First-principles data

crystal & space group & system & method & result \\
\hline
LiAgC$_{2}$ & P$\bar{6}$m2 & - & PBEsol+D3(BJ) & elastic stiffness c33 487.8 GPa; elastic stiffness c44 1.96 GPa; Poisson's ratio (Voigt–Reuss–Hill average) 0.322 \\
Mg$_{2}$TaS$_{3}$ & P$\bar{3}$m1 & - & r²SCAN & elastic stiffness c33 169.9 GPa; elastic stiffness c44 78.07 GPa; Poisson's ratio (Voigt–Reuss–Hill average) 0.271; v$_{L}$ (polycrystal) 5.875 km s⁻¹; polycrystalline transverse sound velocity 3.293 km s⁻¹; Debye temperature from elastic constants 428.0 K \\
InAl3PAs3 & P3m1 & - & PBEsol & elastic stiffness c33 143.8 GPa; elastic stiffness c44 28.87 GPa; Poisson's ratio (Voigt–Reuss–Hill average) 0.284; Vickers hardness H$_{V}$ from an empirical formula 5.375 GPa; v$_{L}$ (polycrystal) 5.435 km s⁻¹; polycrystalline transverse sound velocity 2.986 km s⁻¹ \\
hafnium germanate & I$\bar{4}$m2 & on the lattice of TiGeO4 & HSE06 & elastic stiffness c33 346.8 GPa; elastic stiffness c44 6.73 GPa; Poisson's ratio (Voigt–Reuss–Hill average) 0.442 \\
Nb$_{2}$NiAl$_{3}$ & R$\bar{3}$m & - & PBEsol & elastic stiffness c33 317.9 GPa; elastic stiffness c44 110.9 GPa; Poisson's ratio (Voigt–Reuss–Hill average) 0.225; v$_{L}$ (polycrystal) 7.201 km s⁻¹; polycrystalline transverse sound velocity 4.287 km s⁻¹; Debye temperature from elastic constants 577.8 K \\
BaPd3Ni2 & P6/mmm & - & PBEsol & elastic stiffness c33 217.5 GPa; elastic stiffness c44 61.45 GPa; Poisson's ratio (Voigt–Reuss–Hill average) 0.322; v$_{L}$ (polycrystal) 4.528 km s⁻¹; polycrystalline transverse sound velocity 2.318 km s⁻¹; Debye temperature from elastic constants 300.4 K \\
Sc$_{2}$AgGa$_{2}$ & P4/mbm & - & HISS & elastic stiffness c33 138.3 GPa; elastic stiffness c44 77.52 GPa; Poisson's ratio (Voigt–Reuss–Hill average) 0.217; v$_{L}$ (polycrystal) 5.395 km s⁻¹; polycrystalline transverse sound velocity 3.243 km s⁻¹; Debye temperature from elastic constants 400.3 K \\
La6O6SeS2 & P-31m & on the lattice of Yb6O6SeS2 & PBEsol & elastic stiffness c33 341.9 GPa; elastic stiffness c44 114.1 GPa; Poisson's ratio (Voigt–Reuss–Hill average) 0.410; v$_{L}$ (polycrystal) 6.649 km s⁻¹; polycrystalline transverse sound velocity 2.591 km s⁻¹; Debye temperature from elastic constants 352.2 K \\
CaIn2CdCl6 & R3 & - & PBEsol & elastic stiffness c33 26.08 GPa; elastic stiffness c44 10.13 GPa; Poisson's ratio (Voigt–Reuss–Hill average) 0.368; v$_{L}$ (polycrystal) 3.242 km s⁻¹; polycrystalline transverse sound velocity 1.483 km s⁻¹; Debye temperature from elastic constants 164.2 K \\
Zr2Pd2InAs & I-42d & - & PBEsol & elastic stiffness c33 185.8 GPa; elastic stiffness c44 62.25 GPa; Poisson's ratio (Voigt–Reuss–Hill average) 0.323; v$_{L}$ (polycrystal) 5.016 km s⁻¹; polycrystalline transverse sound velocity 2.566 km s⁻¹; Debye temperature from elastic constants 315.8 K \\
CaCuZnGe$_{2}$ & I$\bar{4}$m2 & - & r²SCAN & elastic stiffness c33 166.5 GPa; elastic stiffness c44 49.01 GPa; Poisson's ratio (Voigt–Reuss–Hill average) 0.241; v$_{L}$ (polycrystal) 4.981 km s⁻¹; polycrystalline transverse sound velocity 2.909 km s⁻¹; Debye temperature from elastic constants 366.6 K \\
YSc$_{2}$SnC & P4/mmm & - & vdW-DF2 & elastic stiffness c33 171.8 GPa; elastic stiffness c44 52.89 GPa; Poisson's ratio (Voigt–Reuss–Hill average) 0.203; v$_{L}$ (polycrystal) 5.891 km s⁻¹; polycrystalline transverse sound velocity 3.598 km s⁻¹; Debye temperature from elastic constants 425.9 K \\